Computed values

We ran HSE06 on C₆H₁₇Cl₃GeO₂P₂ [P1̄] and found that its calculated bandgap energy is 4.64 eV.
We ran r2SCAN on TiCu5Ga2 [P4/mmm] and found that its heat of formation is -0.15 eV atom⁻¹.
When ZrNi5Pt6 [Cmmm] is calculated with r²SCAN + spin-orbit coupling, the MCA constant is 2.92 MJ/m³, the MAE is 0.61 meV per magnetic atom, the magnetocrystalline anisotropy field μ₀H_A is 20 T, the hardness parameter κ is 5.28, the theoretical (BH)_max is 26 kJ/m³ and the spin-only magnetisation is 0.36 T.
We ran r²SCAN+rVV10 on C12H8Cl2O9Pb2S2 [P-1] and found that its n(Cl 3p) per atom summed over filled states is 5.1 and its Cl 3p-band center vs. VBM (occupied states) is -3.29 eV.
When GeO2 (phase not stated) is measured, the cohesive energy is 5.01 eV per atom (heats of formation) and the density is 4.228 g/cm³ (given as specific gravity). We ran r2SCAN on germania (GeO₂) [I4̄m2] and found that its E_hull is 86 meV/atom, its energy of cohesion is 4.92 eV atom⁻¹ and its density is 3.38 g/cc.
When Pd₅AgAu₄ [P4/mmm] is calculated with r2SCAN, the 4d-projected local density of states at the Fermi level per eV per palladium atom is 0.59, the 4d-projected local density of states at the Fermi level per eV per silver atom is 0.056 and the 5d-projected local density of states at the Fermi level per eV per gold atom is 0.13.
When Ba₆S₅ [C2/m] is calculated with r²SCAN+rVV10, the magnetic polarization J is 0.028 T and the spin polarization at the Fermi level is -17 %.
When La₂Pd₃Si₂ [C2/m] is calculated with r2SCAN (remark: metallic, and in good metals electrons carry most of the heat), the Pugh's ductility index (B/G) is 2.73, the P-wave velocity VP is 4.32 km s⁻¹, the S-wave velocity VS is 2.14 km s⁻¹, the mean sound velocity vm is 2.41 km s⁻¹, the Debye temperature (ΘD) is 263 K and the minimum lattice thermal conductivity κ_min is 0.65 W m⁻¹ K⁻¹.